With r2SCAN+D3(BJ), we obtain for a sheet of Mo4S5Se2Te (Pm) (1 layer) (remark: doubtful) a hole effective mass mh* harmonically averaged over directions of 0.626 m0.
With DFT (PBEsol), we obtain for CaAgAsO4 (I-4) a hole effective mass mh* harmonically averaged over directions of 4.634 m0, a G_Hill of 5.41 GPa, a VRH Young's modulus of 15.67 GPa, a C11 of 73.86 GPa and a C12 of 55.57 GPa.
With r2SCAN meta-GGA, we obtain for RbLiTe (P4/nmm) (remark: doubtful) a hole effective mass mh* harmonically averaged over directions of 0.837 m0.
Calculations on Na4InBr5 (I4/m) with DFT (PBEsol) yield a hole effective mass mh* harmonically averaged over directions of 0.490 m0, a G_Hill of 9.92 GPa, a VRH Young's modulus of 25.71 GPa, a C11 of 40.13 GPa and a C12 of 14.06 GPa.
With r2SCAN+D3(BJ), we obtain for an atomically thin sheet of CuSe₂Cl (P2₁/c) (thickness 1 layer) a hole effective mass mh* harmonically averaged over directions of 0.874 m0.
Calculations on MgPb₂SnSe₂S₂ (P2₁/m) with AM05 yield a hole effective mass mh* harmonically averaged over directions of 0.180 m0.
Calculations on PtSnSe (Pca2₁) with DFT (PBEsol) (remark: doubtful: the gap is so narrow that the bands may be inverted) yield a hole effective mass mh* harmonically averaged over directions of 0.352 m0.
Calculations on PbCd₃S₄ (Cm) with DFT-LDA yield a hole effective mass mh* harmonically averaged over directions of 0.887 m0.
With HSE06 hybrid DFT, we obtain for MgCd₃SeTe₃ (Pm) a hole effective mass mh* harmonically averaged over directions of 0.282 m0 and an energy of mixing ΔE_mix (reference states: Cd₄SeTe₃ and Mg₄SeTe₃, both in space group Amm2) of 0.928 meV per atom.
With DFT (PBEsol), we obtain for AlGa₄P₂As₃ (Cm) a hole effective mass mh* harmonically averaged over directions of 0.290 m0 and an energy of mixing ΔE_mix (reference states: Al₅P₂As₃ and Ga₅P₂As₃, both in space group Imm2) of -1.771 meV per atom.
With mBJ, we obtain for Sb₃AsN₄O₄ (P1) a hole effective mass mh* harmonically averaged over directions of 3.193 m0.
With HSE06 hybrid DFT, we obtain for B₅P₂AsBiSb (P1) a hole effective mass mh* harmonically averaged over directions of 0.345 m0, a G_Hill of 123.7 GPa, a VRH Young's modulus of 284.2 GPa, an energy of mixing ΔE_mix (reference states: B₅P₂AsSb₂ and B₅P₂AsBi₂, both in space group P1) of 0.139 meV per atom, a Poisson's ratio (Voigt–Reuss–Hill average) of 0.148 and an isotropic aggregate VP of 7.092 km s⁻¹.
With DFT-LDA, we obtain for Bi6SeS5Te3 (Cm) a hole effective mass mh* harmonically averaged over directions of 1.272 m0.
Calculations on Fr2Sb2As (Fmmm) with HSE06 hybrid DFT yield a hole effective mass mh* harmonically averaged over directions of 0.498 m0 and an energy of mixing ΔE_mix (reference states: Fr₂Sb₃ and Fr₂As₃, both in space group Fmmm) of 18.03 meV per atom.
Calculations on SnGe₃Se₃Te (Cm) with DFT (PBEsol) (remark: doubtful: the gap is so narrow that the bands may be inverted) yield a hole effective mass mh* harmonically averaged over directions of 0.118 m0.
Calculations on LiH₃O₂ (C2/m) with rev-vdW-DF2 (remark: doubtful) yield a hole effective mass mh* harmonically averaged over directions of 3.378 m0.
With LAK, we obtain for O3-NiO₂ a hole effective mass mh* harmonically averaged over directions of 3.841 m0.
With r2SCAN+D3(BJ)-ATM+SOC, we obtain for SnPt₃S₈ (P3̄m1) a hole effective mass mh* harmonically averaged over directions of 1.275 m0 and an energy of mixing ΔE_mix (reference states: SnS₂ and PtS₂, both in space group P3̄m1) of -10.03 meV per atom.
Calculations on NbVO₅ (P1̄) with r2SCAN meta-GGA yield a hole effective mass mh* harmonically averaged over directions of 2.704 m0 and an energy of mixing ΔE_mix (reference states: Nb₂O₅ and V₂O₅, both in space group C2/c) of 10.24 meV per atom.
With WC, we obtain for BaSrSH₂ (C2/m) a hole effective mass mh* harmonically averaged over directions of 0.564 m0, a G_Hill of 25.13 GPa, a VRH Young's modulus of 62.96 GPa, a highest Γ-point phonon frequency of the simulation cell of 848.3 cm-1, an energy of mixing ΔE_mix (reference states: Ba₂SH₂ and Sr₂SH₂, both in space group P3̄m1) of 10.59 meV per atom and a Poisson's ratio (Voigt–Reuss–Hill average) of 0.253.
Calculations on GdSI (Pmmn) with r2SCAN+D3(BJ) yield a hole effective mass mh* harmonically averaged over directions of 0.903 m0 and a largest local spin magnetic moment μ_spin of 6.768 μ_B.
With r2SCAN+rVV10+SOC, we obtain for Mo₄S₂TeSe₅ (Pm) a hole effective mass mh* harmonically averaged over directions of 0.997 m0 and an energy of mixing ΔE_mix (reference states: Mo₂STe₃ and Mo₂SSe₃, both in space group Pmn21) of 7.792 meV per atom.
Calculations on chalcopyrite CdSiAs₂ with GLLB-SC yield a hole effective mass mh* harmonically averaged over directions of 0.161 m0.
With GLLB-SC, we obtain for K₂TaNbO₆ (Imm2) (remark: doubtful) a hole effective mass mh* harmonically averaged over directions of 1.829 m0.
With r2SCAN meta-GGA, we obtain for RbKNaSb (P3̄m1) a hole effective mass mh* harmonically averaged over directions of 0.778 m0.
Calculations on Sr₄BiSbO (Cmcm) with r2SCAN meta-GGA yield a hole effective mass mh* harmonically averaged over directions of 0.278 m0 and an energy of mixing ΔE_mix (reference states: Sr₄Bi₂O and Sr₄Sb₂O, both in space group I4/mmm) of 0.462 meV per atom.
With DFT (PBEsol), we obtain for Zn₅S₄Se (I4̄) a hole effective mass mh* harmonically averaged over directions of 0.330 m0.
With DFT (PBEsol), we obtain for Cs₂PtIClBr₂ (Pm) (remark: doubtful) a hole effective mass mh* harmonically averaged over directions of 2.566 m0.
With HSE06 hybrid DFT, we obtain for CsAsF4 (C2) (remark: doubtful) a hole effective mass mh* harmonically averaged over directions of 5.621 m0.
With HSE06 hybrid DFT, we obtain for Mg₂ZrTiO₆ (P2₁/c) a hole effective mass mh* harmonically averaged over directions of 0.791 m0.
Calculations on Cs₂CaCl₂I₂ (I4/mmm) with DFT-LDA yield a hole effective mass mh* harmonically averaged over directions of 1.170 m0.
Calculations on Be₆Hg₂Mg₃ZnTe₁₂ (Cm) with DFT (PBEsol) yield a hole effective mass mh* harmonically averaged over directions of 0.423 m0 and an energy of mixing ΔE_mix (reference states: Be₃HgZn₂Te₆ and Be₃HgMg₂Te₆, both in space group P3m1) of 2.549 meV per atom.